DFT results

BaZn (Pm-3m) by r2SCAN, for the best-conducting or the mean polarisation → lowest plasmon energy (best-conducting or mean polarization) 3.50 eV
Li3NiSi (R3m) by r²SCAN → net magnetic moment μ 0.00 μ_B/atom
triclinic Bi₂LuO₈Re (P1) by r²SCAN → V/N 17.1 Å³/atom
YMg2Tl (P4/mmm) by r²SCAN → V/N 24.5 Å³/atom
rhombohedral Ba₂BiNbO₆ (R3̄) by r²SCAN → conduction-band density of states effective mass 1.39 m0, m*e along the lightest axis 0.61 m0, electron effective mass in the heaviest direction 0.64 m0, energy of the next band above the CBM at the same k-point, relative to the CBM 0.36 eV, hole density-of-states effective mass 0.73 m0, hole effective mass in the lightest direction 0.39 m0
orthorhombic Br₅HK₂ (Fmmm) by r2SCAN+rVV10 → E_f -1.05 eV atom⁻¹
orthorhombic ClErS (Pmmn) by HSE06 (remark: 4f levels left out) → calculated Eg 3.86 eV
monoclinic O₄Ra₂Ti (C2/m) by r²SCAN → net magnetic moment μ 0.00 μ_B/atom
hexagonal LaPPd (P6₃/mmc) by phonons alone in PBEsol, at 300 K → electron mean free path at 300 K 11.4 nm
Tl2Sn2Po3 (R-3m) by vdW-DF-cx → E_f -0.14 eV atom⁻¹
trigonal CuH₃Rh₂ (P3̄m1) by r²SCAN → density 9.57 g/cm^3, decomposition energy (negative if stable) 45 meV/atom, atomization energy per atom 3.60 eV atom⁻¹, electronic DOS g(EF) 0.42 per eV per atom
rhombohedral As₂Cu₃K₃ (R3̄m), temperature: 600, bands: hse06, doping: 20 by Boltzmann transport with scattering in proportion to the density of states (r2SCAN's bands fitted to HSE06's, with spin-orbit coupling) → Seebeck coefficient at 600 K and an electron concentration of 10²⁰ cm⁻³ with a scattering rate proportional to the density of states -173 μV K⁻¹, Seebeck coefficient at 600 K and a hole concentration of 10²⁰ cm⁻³ (scattering rate proportional to the DOS) 305 μV K⁻¹
orthorhombic BPt₂ (Pnnm) by r²SCAN → density 16.95 g/cm^3, decomposition energy (negative if stable) -42 meV/atom, atomization energy per atom 6.14 eV atom⁻¹, electronic DOS g(EF) 0.20 per eV per atom
rhombohedral sodium lanthanum titanate (NaLaTi₂O₆) (R3) by rev-vdW-DF2 → V/N 11.6 Å³/atom
SrUO4 (R-3m) by r²SCAN → net magnetic moment μ 0.00 μ_B/atom
cubic AlRu₂Sc (Fm3̄m) by PBEsol, at 300 K with vibrations → PBEsol volume at 300 K including vibrational effects 14.65 Å³/atom
CaBiTe2 (R-3m) by r²SCAN → density 6.19 g/cm^3, atomization energy per atom 3.01 eV atom⁻¹, electronic DOS g(EF) 0.708 per eV per atom
monoclinic Na₂O₃Ti (C2/c) by r²SCAN → V/N 13.2 Å³/atom
trigonal I₂Pb₃S₃Sn (P3m1) by r2SCAN+rVV10 → E_f -0.62 eV atom⁻¹
tetragonal GeIn₃Sr (I4mm), compare: mixture by PBEsol → V_PBEsol 27.07 Å³/atom, PBEsol formation energy -0.271 eV atom⁻¹
orthorhombic CuScSe₃Sr (Cmcm) by a calculation of effective masses (r2SCAN on HSE06's structure, without spin-orbit coupling) → hole effective mass in the lightest direction 0.31 m0, largest principal effective mass of holes 1.82 m0, vertical energy spacing from the valence band edge to the next band below 0.10 eV, smallest vertical gap to the next band up among states near the conduction band edge 0.15 eV, minimum VB1–VB2 splitting over states near the VBM 0.04 eV, abs(Ec↑ − Ec↓) 0.00 eV
tetragonal zinc indium telluride (ZnIn₂Te₄) (I4̄) by DD-r2SCANH with spin-orbit coupling → calculated Eg 1.64 eV; vs measured: band gap = 1.4 eV (indirect, photoconductivity)
trigonal BiCu₂I₂ (P3̄m1) by r2SCAN+rVV10 → V/N 29.1 Å³/atom
alpha-cristobalite gallium phosphate by r²SCAN → highest longitudinal piezoelectric stress constant 0.27 C m⁻², highest longitudinal piezoelectric charge constant 3.4 pC/N, piezoelectric voltage coefficient g33 along the direction of its maximum 78.2 mV m/N, largest shear piezoelectric strain constant 7.3 pC/N, piezoelectric d coefficient for hydrostatic loading 0.0 pC/N, maximum electromechanical coupling coefficient k_t² 2.8 %
ferroelectric sodium nitrite by r2SCAN, for one domain at 0 K → absolute c-axis piezoelectric strain coefficient d33 0.8 pC/N
chalcopyrite silver aluminum selenide by an optimally tuned hybrid (PBE-based, with a spin-orbit correction) → calculated smallest vertical gap minus fundamental gap at the optimally tuned hybrid level 0.00 eV
hexagonal CdLi₅ (P6̄2m) by r²SCAN → r2SCAN plasma frequency 5.99 eV, 300 K resistivity of 8-nm-wide square nanowires calculated with the r²SCAN functional 23.7 μΩ-cm, Ziman resistivity ρe-ph at T = 77 K (r²SCAN) 2.34 μΩ-cm, phonon-limited temperature coefficient of resistivity α (r2SCAN, 300 K) 0.37 % per K, electron transport lifetime τtr at 300 K (Drude model, r2SCAN) 9.1 fs, ρ_max/ρ_min over crystal directions 1.27
rhombohedral BrNi₂Po₂ (R3̄m) by r²SCAN → E_f -0.17 eV atom⁻¹
cubic Al₂Hf (Fd3̄m) by r²SCAN → electrical resistivity at 300 K 23.3 μΩ-cm
hexagonal As₄Ga₃LiMg (P6₃mc) by HSE06+D3 → net magnetic moment μ 0.00 μ_B/atom
monoclinic HgLiS₃Sb (Cc) by r²SCAN → optical dielectric constant 7.63
hexagonal Ir₃NZr₅ (P6₃/mcm) by r²SCAN → E_f -1.11 eV atom⁻¹